First-principles data

asymmetric 33.6° grain boundary (-2 -13 5)/(-3 -3 2) (Σ33) in L12 Zr3Al | r2SCAN meta-GGA (remark: a lower structure may exist; may depend on the cell's size) | largest void radius, taken to atomic centers with no atomic radius subtracted 2.48 Å